Simulation summary

[HSE12] AlB2-type YB₂ (P6/mmm, No. 191), (101̄1)-oriented surface, 11.4 Å thick layer (remark: doubtful: it includes the strain energy of another functional's geometry): surface energy = 1.92 J/m2
[r2SCAN+SOC] AuRu₂Sc₃ (P4/mmm, No. 123), (1 0 1)-oriented surface, 12.3 Å thick layer (remark: doubtful: it includes the strain energy of another functional's geometry): surface energy = 2.12 J/m2
[MACE-MPA-0 (machine-learned potential)] CoScC₂ (P4/nmm, No. 129), (1 0 0)-oriented surface, 5.0 Å thick layer: surface energy = 2.09 J/m2
[HISS] SnAuSbTe₃ (P2₁/m, No. 11), (0 1 0)-oriented surface, 8.6 Å thick layer (remark: doubtful: it includes the strain energy of another functional's geometry): surface energy = 0.11 J/m2
[HSE06] Li4IrO5 (I4/m), (110) surface, 9.4 Å film (remark: doubtful: it includes the strain energy of another functional's geometry): surface energy = 0.38 J/m2
[MACE-MPA-0 (machine-learned potential)] Na2TiTeO6 (R-3), (11-20) surface, 8.1 Å film: surface energy = 0.89 J/m2
[r2SCAN+D3(BJ)] Al₂GaMg₂ (P2/m, No. 10), (0 0 1)-oriented surface, 13.8 Å thick layer (remark: doubtful: it includes the strain energy of another functional's geometry): surface energy = 1.22 J/m2
[HSE06] RbCrVCl6 (P312), (11-20) surface, 9.3 Å film: surface energy = 0.31 J/m2
[optB88-vdW] LaLi₂NaP₂ (P3̄m1, No. 164), (112̄0)-oriented surface, 10.7 Å thick layer (remark: doubtful: it includes the strain energy of another functional's geometry): surface energy = 1.07 J/m2
[LDA] Rh₃V (P6₃/mmc, No. 194), (0001)-oriented surface, 12.8 Å thick layer (remark: doubtful: it includes the strain energy of another functional's geometry): surface energy = 2.85 J/m2
[PET-OMAD-S (machine-learned potential)] PtPdGe (P6₃mc, No. 186), (101̄0)-oriented surface, 3.5 Å thick layer: surface energy = 1.67 J/m2
[HSE06] CaYRhGa (Amm2), (010) surface, 8.1 Å film (remark: doubtful: it includes the strain energy of another functional's geometry): surface energy = 0.88 J/m2
[LDA] USbSe (P4/nmm), (100) surface, 10.2 Å film (remark: doubtful: it includes the strain energy of another functional's geometry): surface energy = 1.02 J/m2
[TM] BeZnTe2 (I-42d), (110) surface, 6.2 Å film (remark: doubtful: it includes the strain energy of another functional's geometry): surface energy = 0.45 J/m2
[r2SCAN] Rb2NiH4 (I4/mmm), (100) surface, 8.8 Å film: surface energy = 0.26 J/m2
[HSE06] Ti₄CO₅ (C2/m, No. 12), (1 0 0)-oriented surface, 6.1 Å thick layer (remark: doubtful: it includes the strain energy of another functional's geometry): surface energy = 0.70 J/m2